First-principles data

| Crystal | Space group | Functional | Formation energy [eV per atom] |
|---|---|---|---|
| ScZnIn2 | P4/mmm | rMS-RPBEl | -0.36 |